With r2SCAN, we obtain for TlAgAl2F8 [I4/mmm, No. 139] (remark: doubtful: the cell and its end members may not have kept one structure) an energy relative to the composition-weighted average of TlAlF4 and AgAlF4 in their P4/mmm forms of 0.197 meV/atom.